Simulation summary

Formula  Symmetry  Case  Theory  Remark  ⁶⁹Ga isotropic hyperfine coupling [MHz]  Ga-69 dipolar hyperfine constant A_dip (A∥ = A_iso + 2A_dip) [MHz]
wurtzite GaN  P63mc  In on Ga's site next to a vacancy of Ga, charge -2, spin 1/2, about Cs symmetry, nucleus: Ga with 4 N at 1.85 to 1.99 Å, 3.84 Å from the atom with the most spin, mean of 2 alike  r2SCAN on HSE06 geometries  the isotropic part lacks core polarization; in a test radical the isotropic part was over 25% off the all-electron value  -12.3  0.30